Calculated properties

Calculations on the (100) surface of CoAlGe (P4/nmm) (9.7 Å film) with DFT-PBEsol yield a density of states N(E) averaged over approximately E_F ± 0.2 eV of 0.549 states/eV per atom and a highest spin magnetic moment among all atomic sites of 0.000 μB.
Calculations on a Sc2Fe3Cu(10-10) slab (P63/mmc) (thickness t = 4.2 Å) with DFT (r2SCAN) yield a workfunction of 3.22 eV.
Calculations on the neutral point defect Ti_Ir in Zr3Ti2Ir3 (P63/mcm) (32-atom host supercell, chemical potentials taken from the elemental phases) with DFT (r2SCAN) yield a formation energy of 3.04 eV.
Calculations on BaHBrCl (Pm) with DFT (r2SCAN) yield an enthalpy of formation of -2.08 eV per atom.
Calculations on B20 RuGe (P213) with r²SCAN+rVV10 yield a calculated E_LUMO − E_HOMO of 0.190 eV.
With DFT (r2SCAN), we obtain for a neutral O vacancy (next to 2 Sb) in Ba3YSb2O9 (P-3m1) (30-atom cell, from the pure elements) (remark: doubtful) a formation energy of 3.05 eV.
With PET-MAD-S 1.6 (machine-learned potential), we obtain for a LaPdAuSn2(100) slab (P4/nmm) (thickness t = 9.2 Å) a surface energy σ of 0.92 J/m^2.
Calculations on ScHf2Al3 (Imma) with DFT-PBEsol yield a mean atomic volume of 18.4 A^3/atom.
Calculations on the point defect Ta_Pd in Pd2In3 (P-3m1) (1 out of 12) with hybrid DFT (HSE06) (remark: doubtful: it includes the strain energy of another functional's geometry) yield a ΔE_sub of 3.32 eV.
Calculations on RbCl3 (P-1) with EV93 (remark: doubtful) yield an effective mass of electrons of 0.75 m₀.
With BEEF-vdW, we obtain for Rb5CuO2Te (P4/mmm) a strong-absorption onset (α = 10 μm⁻¹) of 2.387 eV, a spectral reflectance at 589 nm of 15.96 %, an index of refraction at 589 nm of 2.324, an imaginary refractive index (589 nm) of 0.111, an index of refraction at 193 nm of 0.867 and an imaginary refractive index (193 nm) of 0.677.
With DFT-PBEsol, we obtain for Nb2CrRuN2 (P4mm) a bulk modulus K of 309 GPa.
With DFT (LDA), we obtain for the point defect In_Mg in MgCo2B2 (I4/mmm) (1 out of 5) (remark: doubtful: it includes the strain energy of another functional's geometry) a ΔE_sub of 1.24 eV.
With hybrid DFT (HSE06), we obtain for the point defect Bi_Sn in Au4Sn3 (I-43d) (1 out of 12) a density of states N(E) averaged over approximately E_F ± 0.4 eV of 0.318 states/eV per atom.
With BEEF-vdW, we obtain for a Co2Ag3Cu(11-20) slab (P3m1) (thickness t = 8.1 Å) a total magnetic moment per atom of 0.54 Bohr magnetons per atom.
With hybrid DFT (HSE06), we obtain for BaSr3Pd (Cmc21) (remark: doubtful: it includes the strain energy of another functional's geometry) an enthalpy of formation of -0.32 eV per atom.
Calculations on an Yb3Co(100) slab (Pnma) (thickness t = 10.7 Å) with DFT (r2SCAN) (remark: doubtful) yield a density of states N(E) averaged over approximately E_F ± 0.2 eV of 7.435 states/eV per atom.
Calculations on the point defect Se_Ga in Ga2S2Te (I41md) (1 out of 12) with mBEEF (remark: doubtful: it includes the strain energy of another functional's geometry) yield a ΔE_sub of 3.15 eV.
With DFT (r2SCAN), we obtain for the neutral point defect V_Ga in Sr4Zn3Ga (Pmm2) (32-atom host supercell, chemical potentials taken from the elemental phases) a formation energy of 1.40 eV.
Calculations on Heusler Ni2CuSb with DFT (r2SCAN) yield a cell parameter a of 5.924 Å, a ρ of 9.671 g/cm3, a mean nearest-neighbor separation of 2.565 Å and a shortest interatomic distance of 2.565 Å.
With r²SCAN+rVV10, we obtain for the point defect C_O in spinel dimagnesium silicate (1 out of 32) a net spin magnetic moment per cell of 2 μB and a highest spin magnetic moment among all atomic sites of 1.027 μB.
With MS-B86bl, we obtain for the point defect Cd_In in Mg2RuIn (P63/mmc) (1 out of 8) a density of states N(E) averaged over approximately E_F ± 0.4 eV of 0.526 states/eV per atom.
With DFT (r2SCAN), we obtain for Cd substituting for Bi in Sc4GeCBi (P21/m) (1 in 4) a ΔE_sub of 1.21 eV.
Calculations on the (110) surface of Ta4GaB (P4/mcc) (8.5 Å film) with hybrid DFT (HSE06) (remark: doubtful: it includes the strain energy of another functional's geometry) yield a surface energy σ of 3.05 J/m^2.